DFT results

Task: estimate the HSE06 on r2SCAN geometries result for an O atom (bonded to 2 In and 1 Ga; to 3 In and 1 Ga without the defect; 2.15 Å from the defect) at an O vacancy (charge +2; the missing O was bonded to 2 In and 1 Ga; nearest metals Ga at 2.1 Å, In at 2.3 Å, In at 2.4 Å, In at 3.4 Å and In at 3.6 Å) in amorphous In-Ga-O with In:Ga = 2:1 (remark: such values missed their lab check; a learned potential made the glass).
Answer: ¹⁷O NMR quadrupolar coupling parameter C_Q 5.50 MHz

Task: estimate the LAK on r2SCAN geometries result for an O atom (bonded to 2 In and 2 Zn; 2.79 Å from the defect) at an O vacancy holding one H (charge -1; as H on metal; the missing O was bonded to 1 In and 2 Zn; nearest metals Zn at 1.8 Å, In at 2.4 Å, Zn at 2.4 Å, In at 3.4 Å and Zn at 3.7 Å) in amorphous In-Zn-O with In:Zn = 1:1 (remark: such values missed their lab check; a learned potential made the glass; it may ionize in a larger cell; metals trap two of the electrons, and in HSE06 such forms are almost never as stable as charge +1).
Answer: ¹⁷O NMR quadrupolar coupling parameter C_Q -3.42 MHz

Task: estimate the LAK on r2SCAN geometries result for an O atom (bonded to 2 In and 2 Zn at 1.96 to 2.24 Å) in amorphous In-Zn oxide (In:Zn = 1:5) (defect-free, quenched sample 3) (remark: such values missed their lab check; a learned potential made the glass).
Answer: ¹⁷O NMR quadrupolar coupling parameter C_Q 2.30 MHz

Q: What does HSE06 on r2SCAN geometries give for an O atom (bonded to 3 Ga; 3.75 Å from the defect) at an O vacancy (charge +2; the missing O was bonded to 4 Ga; nearest metals Ga at 2.0 Å, Ga at 2.1 Å, Ga at 2.3 Å, Ga at 2.4 Å and Ga at 3.6 Å) in amorphous Ga-Zn-O with Ga:Zn = 5:1 (remark: such values missed their lab check; a learned potential made the glass)?
A: The ¹⁷O NMR quadrupolar coupling parameter C_Q is 5.35 MHz.

Task: estimate the r²SCAN result for an O atom (bonded to 2 Ga and 1 Zn; 2.50 Å from the defect) at an O vacancy holding one H (charge -1; as H on metal; the missing O was bonded to 3 Ga; nearest metals Ga at 1.7 Å, Ga at 2.0 Å, Ga at 2.2 Å, Ga at 3.0 Å and Zn at 3.3 Å) in a-InGaZnO4 obtained at a quenching rate of 3 K ps⁻¹ (remark: such values missed their lab check; a learned potential made the glass; metals trap two of the electrons, and in HSE06 such forms are almost never as stable as charge +1).
Answer: ¹⁷O NMR quadrupolar coupling parameter C_Q 4.98 MHz and EFG tensor asymmetry 0.46

Task: estimate the LAK on r2SCAN geometries result for an O atom (bonded to 2 Ga and 2 Zn; 2.92 Å from the defect) at an O vacancy (charge +2; the missing O was bonded to 2 Ga and 1 Zn; nearest metals Zn at 2.2 Å, Ga at 2.9 Å, Ga at 3.4 Å, Ga at 3.4 Å and Zn at 3.4 Å) in amorphous Ga-Zn-O with Ga:Zn = 2:1 (remark: such values missed their lab check; a learned potential made the glass; includes a lasting rearrangement of the glass).
Answer: ¹⁷O NMR quadrupolar coupling parameter C_Q 2.64 MHz

Q: What does LAK on r2SCAN geometries give for an O atom (bonded to 3 In; 3.25 Å from the defect) at an O vacancy with one H 3.7 Å away (charge -1; as H on metal; the missing O was bonded to 3 In; the metals nearest to the vacant site are In at 1.9 Å, In at 2.0 Å, In at 2.4 Å, In at 2.7 Å and Zn at 4.0 Å) in amorphous In-Zn-O with In:Zn = 5:1 (remark: such values missed their lab check; a learned potential made the glass; the structure isn't a minimum in HSE06; it may ionize in a larger cell; metals trap two of the electrons, and in HSE06 such forms are almost never as stable as charge +1)?
A: The ¹⁷O NMR quadrupolar coupling parameter C_Q is 4.63 MHz.

Task: estimate the HSE06 on r2SCAN geometries result for an O atom (bonded to 1 Ga and 3 Zn; 2.85 Å from the defect) at an O vacancy holding one H (charge +1; as H on metal; the missing O was bonded to 1 Ga and 3 Zn; nearest metals Ga at 1.8 Å, Zn at 2.0 Å, Zn at 2.3 Å, Zn at 3.1 Å and Ga at 3.4 Å) in amorphous Ga-Zn-O with Ga:Zn = 1:2 (remark: such values missed their lab check; a learned potential made the glass; includes a lasting rearrangement of the glass; the sign means little, as η is near 1).
Answer: ¹⁷O NMR quadrupolar coupling parameter C_Q -3.23 MHz

Task: estimate the r2SCAN with semicore states result for an O atom (bonded to 1 In and 2 Ga at 1.85 to 2.19 Å) in amorphous In-Ga-O with In:Ga = 1:1 (quenched sample no. 5, free of defects) (remark: such values missed their lab check; a learned potential made the glass).
Answer: ¹⁷O NMR quadrupolar coupling parameter C_Q 5.40 MHz

Task: estimate the LAK on r2SCAN geometries result for an O atom (bonded to 1 In, 1 Ga and 1 Zn; 2.54 Å from the defect) at interstitial H (charge -1; as H on metal; nearest metals Zn at 1.6 Å, Ga at 1.9 Å, Ga at 3.0 Å, Ga at 3.1 Å and Ga at 3.2 Å) in a-InGaZnO (In:Ga:Zn = 1:2:1) (remark: such values missed their lab check; a learned potential made the glass; usually not the lowest form at this charge).
Answer: ¹⁷O NMR quadrupolar coupling parameter C_Q 4.54 MHz

Q: What does LAK on r2SCAN geometries give for an O atom (bonded to 3 Ga; 2.58 Å from the defect) at an O vacancy (charge +2; the missing O was bonded to 1 In and 2 Ga; nearest metals In at 2.1 Å, Ga at 2.2 Å, Ga at 2.4 Å, Ga at 3.0 Å and Ga at 3.7 Å) in amorphous In-Ga-O with In:Ga = 1:2 (remark: such values missed their lab check; a learned potential made the glass; includes a lasting rearrangement of the glass)?
A: The ¹⁷O NMR quadrupolar coupling parameter C_Q is 5.63 MHz.

Q: What does r²SCAN give for an O atom (bonded to 4 Zn; 2.98 Å from the defect) at an O vacancy holding one H (charge +1; as H on metal; the missing O was bonded to 1 Ga and 3 Zn; nearest metals Ga at 1.9 Å, Zn at 2.1 Å, Zn at 2.7 Å, Ga at 2.8 Å and Zn at 3.1 Å) in amorphous Ga-Zn-O with Ga:Zn = 1:1 (remark: such values missed their lab check; a learned potential made the glass)?
A: The ¹⁷O NMR quadrupolar coupling parameter C_Q is 2.47 MHz and the EFG tensor asymmetry is 0.31.

Task: estimate the r2SCAN with semicore states result for an O atom (bonded to 3 Ga at 1.88 to 2.07 Å) in amorphous In-Ga-O with In:Ga = 1:5 (quenched sample no. 3, free of defects) (remark: such values missed their lab check; a learned potential made the glass).
Answer: ¹⁷O NMR quadrupolar coupling parameter C_Q 5.37 MHz

Task: estimate the LAK on r2SCAN geometries result for an O atom (bonded to 2 In and 1 Ga at 1.86 to 2.15 Å) in amorphous In-Ga-Zn oxide (In:Ga:Zn = 2:3:1) (defect-free, quenched sample 6) (remark: such values missed their lab check; a learned potential made the glass).
Answer: ¹⁷O NMR quadrupolar coupling parameter C_Q 4.33 MHz

Task: estimate the LAK on r2SCAN geometries result for an O atom (bonded to 2 In and 1 Zn; 2.82 Å from the defect) at an O vacancy with one H 3.7 Å away (charge -1; as H on metal; the missing O was bonded to 1 In and 2 Zn; the metals nearest to the vacant site are Zn at 1.7 Å, In at 1.8 Å, Zn at 1.8 Å, Zn at 3.0 Å and In at 3.4 Å) in amorphous In-Zn-O with In:Zn = 2:1 (remark: such values missed their lab check; a learned potential made the glass; it may ionize in a larger cell; metals trap two of the electrons, and in HSE06 such forms are almost never as stable as charge +1).
Answer: ¹⁷O NMR quadrupolar coupling parameter C_Q 4.98 MHz

Q: What does r2SCAN with semicore states give for an O atom (bonded to 2 In and 1 Ga at 1.91 to 2.16 Å) in amorphous In-Ga-Zn oxide (In:Ga:Zn = 1:4:1) (defect-free, quenched sample 3) (remark: such values missed their lab check; a learned potential made the glass)?
A: The ¹⁷O NMR quadrupolar coupling parameter C_Q is 4.69 MHz.

Q: What does LAK on r2SCAN geometries give for an O atom (bonded to 1 In and 3 Zn; 3.20 Å from the defect) at an O vacancy (charge 0; the missing O was bonded to 2 In and 2 Zn; nearest metals Zn at 1.6 Å, Zn at 1.8 Å, In at 1.8 Å, In at 2.5 Å and Zn at 3.7 Å) in a-InGaZnO (In:Ga:Zn = 3:1:1) (remark: such values missed their lab check; a learned potential made the glass)?
A: The ¹⁷O NMR quadrupolar coupling parameter C_Q is -1.37 MHz.

Task: estimate the HSE06 on r2SCAN geometries result for an O atom (bonded to 2 In and 1 Ga; 3.76 Å from the defect) at interstitial H (charge +1; as a hydroxyl; nearest metals In at 2.5 Å, In at 2.5 Å, In at 2.6 Å, In at 3.1 Å and Ga at 3.3 Å) in a-InGaZnO (In:Ga:Zn = 3:2:1) (remark: such values missed their lab check; a learned potential made the glass).
Answer: ¹⁷O NMR quadrupolar coupling parameter C_Q 4.71 MHz

Q: What does LAK on r2SCAN geometries give for an O atom (bonded to 4 Zn; 2.88 Å from the defect) at an O vacancy holding two H (charge 0; as two H on metals; the missing O was bonded to 1 Ga and 3 Zn; nearest metals Ga at 1.8 Å, Zn at 2.0 Å, Zn at 2.7 Å, Zn at 2.8 Å and Zn at 3.1 Å) in amorphous Ga-Zn-O with Ga:Zn = 1:5 (remark: such values missed their lab check; a learned potential made the glass)?
A: The ¹⁷O NMR quadrupolar coupling parameter C_Q is -2.89 MHz.

Q: What does r²SCAN give for an O atom (bonded to 2 In, 1 Ga and 1 Zn; 2.44 Å from the defect) at interstitial H (charge -1; as H on metal; nearest metals Zn at 1.9 Å, In at 1.9 Å, Zn at 2.1 Å, Zn at 2.2 Å and In at 3.4 Å) in amorphous In-Ga-Zn oxide (In:Ga:Zn = 2:1:3) (remark: such values missed their lab check; a learned potential made the glass; usually not the lowest form at this charge; includes a lasting rearrangement of the glass)?
A: The ¹⁷O NMR quadrupolar coupling parameter C_Q is -3.28 MHz and the EFG tensor asymmetry is 0.67.

Task: estimate the LAK on r2SCAN geometries result for an O atom (bonded to 1 In and 3 Zn; to 2 In and 2 Zn without the defect; 3.14 Å from the defect) at an O vacancy with one H 2.5 Å away (charge -1; as H on metal; the missing O was bonded to 2 In and 2 Zn; the metals nearest to the vacant site are In at 1.6 Å, In at 1.9 Å, In at 2.5 Å, Zn at 2.5 Å and Zn at 2.8 Å) in a-InGaZnO (In:Ga:Zn = 5:1:6) (remark: such values missed their lab check; a learned potential made the glass; it may ionize in a larger cell; metals trap two of the electrons, and in HSE06 such forms are almost never as stable as charge +1; includes a lasting rearrangement of the glass).
Answer: ¹⁷O NMR quadrupolar coupling parameter C_Q -1.59 MHz

Q: What does r²SCAN give for an O atom (bonded to 1 In and 3 Zn; 3.54 Å from the defect) at interstitial H (charge +1; as a hydroxyl; nearest metals Zn at 2.3 Å, In at 2.5 Å, In at 2.5 Å, In at 2.7 Å and In at 2.8 Å) in amorphous In-Zn-O with In:Zn = 1:3 (remark: such values missed their lab check; a learned potential made the glass)?
A: The ¹⁷O NMR quadrupolar coupling parameter C_Q is -2.11 MHz and the EFG tensor asymmetry is 0.61.

Q: What does r²SCAN give for an O atom (bonded to 2 Ga and 1 Zn; 3.83 Å from the defect) at interstitial H (charge -1; as H on metal; nearest metals Zn at 1.6 Å, Zn at 1.8 Å, Zn at 2.6 Å, Ga at 2.9 Å and Ga at 3.4 Å) in a-InGaZnO (In:Ga:Zn = 1:3:6) (remark: such values missed their lab check; a learned potential made the glass; usually not the lowest form at this charge; includes a lasting rearrangement of the glass)?
A: The ¹⁷O NMR quadrupolar coupling parameter C_Q is 5.97 MHz and the EFG tensor asymmetry is 0.24.

Q: What does LAK on r2SCAN geometries give for an O atom (bonded to 1 Ga and 2 Zn; 2.64 Å from the defect) at an O vacancy (charge +2; the missing O was bonded to 2 In and 2 Zn; nearest metals In at 2.3 Å, In at 2.5 Å, Zn at 2.5 Å, Zn at 2.7 Å and Zn at 2.8 Å) in a-InGaZnO (In:Ga:Zn = 5:1:3) (remark: such values missed their lab check; a learned potential made the glass; includes a lasting rearrangement of the glass)?
A: The ¹⁷O NMR quadrupolar coupling parameter C_Q is -2.48 MHz.